## orthorhombic Lu₃Ir₃Ga₈ (Immm), r²SCAN geometry, a < b < c setting
DFT-r2SCAN results
mean Fermi velocity: 4.31 ×10⁵ m/s

## the gas-phase dissociative ionization e⁻ + InF3(PMe3) → InF2(PMe3)⁺ + F + 2 e⁻
ωB97M-V//ωB97X-D3(BJ) results
remark: not checked against measurements
thermochemical threshold energy at 0 K: 11.42 eV

## amorphous Si₃N₄ with surface densities of 4.3 NH₂ and 4.3 NH per nm², 1-octanethiol adsorbed, 2.33 nm² periodic slab model
HSE06-D3(BJ)//r2SCAN+rVV10 results
remark: not checked against measurements; one patch of a glass that a learned potential made; the slab has a lower form
molecular adsorption energy (negative if bound): -1.20 eV

## a-In-Zn-O (In:Zn = 1:2) containing an H_i defect, charge -1, with H bonded to In at 1.88 Å, Zn at 2.00 Å, In at 2.24 Å, and 2.51 Å from the nearest O
DFT-r2SCAN results
remark: a learned potential made the glass; this method's wavenumbers just missed their lab check
highest harmonic wavenumber of H: 1304 cm-1
Bader charge of H: -0.46 e

## am-InGaZnO₄, O atom (bonded to 2 In and 2 Ga; 2.48 Å from the defect) at an O vacancy holding one H (charge -1; as H on metal; the missing O was bonded to 1 In, 1 Ga and 1 Zn; nearest metals In at 1.8 Å, Zn at 1.9 Å, Ga at 2.1 Å, In at 2.7 Å and In at 3.5 Å)
DFT-r2SCAN results
remark: not checked against measurements; a learned potential made the glass; it may ionize in a larger cell; metals trap two of the electrons, and in HSE06 such forms are almost never as stable as charge +1; without the cell's charged background, about 0.2 eV higher per unit of positive charge; with the core hole its sign may differ
initial-state O 1s binding-energy shift (relative to its element's mean in the defect-free film): 0.29 eV
initial-state O 1s binding-energy shift (relative to the same atom without the defect): 0.15 eV

## one N atom replacing one O atom in amorphous In-Ga oxide (In:Ga atomic ratio 2:1), at an O site with original In–O bond lengths of 2.08, 2.14, 2.15 and 2.40 Å
DFT-HSE06 results
remark: a learned potential made the glass; not checked against measurements, and a related check on crystals missed; a single hole may be bound too weakly; one site in one model
effective correlation energy U: 0.58 eV

## α-quartz SiO₂ (P3₂21), nearest-neighbor As(Si)–As(Si) pair, charge +1, spin 1/2, about C1 symmetry, nucleus: O with 2 As at 1.68 to 2.00 Å, 2.0 Å from the atom with the most spin
DFT-HSE06 results
remark: this charge is never the stable one
principal ¹⁷O hyperfine value (smallest in size): -104 MHz
principal ¹⁷O hyperfine value (middle in size): -105 MHz
principal ¹⁷O hyperfine value (largest in size): -232 MHz
core-polarization part of the isotropic ¹⁷O hyperfine coupling: 35.0 MHz

## CH₃ on the (111) surface of iridium
optB88-vdW//rev-vdW-DF2 results
remark: the same calculation in rev-vdW-DF2 missed its lab check on binding energies
harmonic free energy of adsorption at 10 Pa (200 °C): -1.00 eV
harmonic free energy of adsorption at 10 Pa (300 °C): -0.78 eV
harmonic free energy of adsorption at 10 Pa (400 °C): -0.55 eV

## isolated neutral Fe–Ta atom pair, lowest state found, impact parameter b = 0, vs. Ecm
scalar-relativistic MP2 results
remark: not checked against measurements; lacks spin-orbit coupling, which matters here; far from CCSD(T), as second order isn't enough
distance of closest approach (at 1 eV): 1.411 Å
distance of closest approach (at 3 eV): 1.387 Å
distance of closest approach (at 10 eV): 1.324 Å
distance of closest approach (at 30 eV): 1.211 Å

## amorphous Al₂O₃ with 7.2 OH groups/nm², surface O atom (bonded to 3 Al; accepting an H bond from O; 2.9 Å below the adsorbate-free surface's top heavy atom) beside intact adsorbed Si2Cl6, θ = 0.90 nm⁻²
PBEsol ΔSCF on r2SCAN+rVV10 geometries results
remark: its lab check passed, but had no case like this; one small patch, and a learned potential made the glass; the surface is metastable, as it has a lower form; a bond of the surface opens
core-level O 1s binding energy (from the vacuum level of the adsorbate-free surface, calibrated to one measured line): 536.04 eV
core-level O 1s binding-energy shift (relative to the substrate's own line): 0.00 eV

## gaseous Zr(NMe2)3(SH)
PBE0-D3(BJ) results
dipole moment: 3.22 D
HOMO energy: -6.22 eV
computed HOMO-LUMO gap: 5.81 eV
zero-point energy: 663.2 kJ/mol
standard entropy at 298 K: 581 J/(mol K)
harmonic wavenumber of the strongest infrared band: 2977 cm-1

## As substituting for Si at the coincidence interface of C54 TiSi2(001) with two sheets of graphene, substituting for Si 2.0 Å from the interface plane, one solute atom per 0.59 nm², matched at 1:4 surface cells, rotated by 0.1°, graphene strained by -2.8% and -3.4%, with a the shortest axis and c the longest
r2SCAN+rVV10 results
remark: not checked against measurements; an idealized interface, with no sites tried inside the graphene
segregation energy from a substitutional site in bulk TiSi2 (negative if bound): -0.05 eV

## gaseous CClI2⁺, cation of: chlorodiiodomethyl radical
ωB97M-V//ωB97X-D3(BJ) results
ground-state spin multiplicity: 1

## the reaction HCHO* → HCO* + H* on Mo(321)
harmonic transition-state theory on optB88-vdW//rev-vdW-DF2 results
remark: the same calculation in rev-vdW-DF2 missed its lab check on barriers
log10 of the forward rate constant in s⁻¹ (200 °C): 8.8
log10 of the forward rate constant in s⁻¹ (300 °C): 9.6
log10 of the forward rate constant in s⁻¹ (400 °C): 10.1
log10 of the backward rate constant in s⁻¹ (300 °C, per site at unit coverages): 5.0
log10 of the reaction probability per collision from the gas (300 °C): 0.0

## bare Co(0001), reaction WCl5 → WCl4* + Cl*, 0.84 nm² cell
r2SCAN+rVV10 results
remark: this method missed its lab check on barriers
transition-state energy (relative to the separated reactants): -4.03 eV

## single Rh atom on freestanding InSe monolayer with one Se vacancy in the top Se layer
r2SCAN+rVV10 results
remark: not checked against measurements
barrier to pass through the sheet from its deepest site: 3.26 eV

## (Ta, N) co-substituted perovskite CaTiO₃ (1 Ta on Ti sites and 1 N on O sites per 8 formula units), minimum-energy configuration among those sampled, fully optimized, P1 symmetry, a ≤ b ≤ c in pseudocubic notation
PBEsol on r2SCAN+rVV10 geometries results
remark: not checked against measurements
mean Born effective charge of Ta along a: 7.28 e
mean Born effective charge of Ta along b: 7.37 e
mean Born effective charge of Ta along c: 8.85 e
mean Born effective charge of O along a: -3.14 e
mean Born effective charge of O along b: -3.15 e
mean Born effective charge of O along c: -3.04 e

## bare Rh(111) surface, C atom (in CH3; bonded to 3 H, and to 2 Rh of the surface) of reacted AlMe2Cl (split into CH3AlCl (on Rh) and CH3 (on Rh)), θ = 1.01 nm⁻²
PBEsol ΔSCF on r2SCAN+rVV10 geometries results
remark: not checked against measurements; other products may be lower
core-level C 1s binding-energy shift (relative to C bonded to 3 H and Al in gaseous AlMe2Cl, after adding the adsorbate-free surface's work function): -0.81 eV

## gaseous MoO2EtCl⁻, doublet, anion of: chloro(ethyl)dioxomolybdenum
ωB97X-D3(BJ) results
zero-point energy: 1.950 eV

## bare Ru(0001) surface, surface Ru atom (bonded to H and 9 Ru; level with the adsorbate-free surface's top heavy atom; one of 4 alike) beside reacted H2S (split into S (on Ru) and 2 × H (on Ru)), θ = 0.99 nm⁻²
r2SCAN on r2SCAN+rVV10 geometries results
remark: other products may be lower
Bader charge of Ru (ground state): 0.02 e
Bader charge of Ru (with the core hole, counting its charge): -0.26 e

## metathesis reaction ZrCl₄ + BH₃ → ZrHCl₃ + BH₂Cl in the gas phase
collision-limit rate theory on r2SCAN-D4//ωB97X-D3(BJ) results
remark: not checked against measurements; no saddle was found, and the real rate may be far lower
log10 of an upper bound on the rate constant in cm³ molecule⁻¹ s⁻¹ (100 °C, high-pressure limit): -22.5
log10 of an upper bound on the rate constant in cm³ molecule⁻¹ s⁻¹ (200 °C, high-pressure limit): -19.3
log10 of an upper bound on the rate constant in cm³ molecule⁻¹ s⁻¹ (300 °C, high-pressure limit): -17.3
log10 of an upper bound on the rate constant in cm³ molecule⁻¹ s⁻¹ (400 °C, high-pressure limit): -15.8

## HfO₂ with the monoclinic P21/c crystal structure, lattice-matched to the polar phase's (111) plane under -1% biaxial strain, in its own preferred orientation by energy
DFT-r2SCAN results
remark: not checked against measurements; the monoclinic phase is strongly distorted
mean static permittivity (at fixed strain): 21.9
static permittivity normal to the film (at fixed strain, with its long axis at about 55° to the film's normal, its twofold axis at about 55° to the film's normal and the normal within its acute angle): 20.0
mean optical permittivity: 4.53
lowest principal static permittivity (at fixed strain): 14.8
middle principal static permittivity (at fixed strain): 21.3
highest principal static permittivity (at fixed strain): 29.6

## pristine CoSi₂(111) terminated by a complete Si–Co–Si triple layer, surface Co atom (bonded to 7 Si, and to Si of the adsorbate; 0.5 Å below the adsorbate-free surface's top heavy atom) beside reacted SiH4 (split into SiH3 (on Co) and H (on Co and Si)), θ = 0.91 nm⁻²
RPBE ΔSCF on r2SCAN+rVV10 geometries results
remark: its lab check passed, but had no case like this; other products may be lower
core-level Co 2p3/2 binding-energy shift (relative to the substrate's own line): -0.02 eV

## gaseous Zr(SH)3⁻, rearranged, anion of: tris(sulfanyl)zirconium
ωB97M-V//ωB97X-D3(BJ) results
ground-state spin multiplicity: 1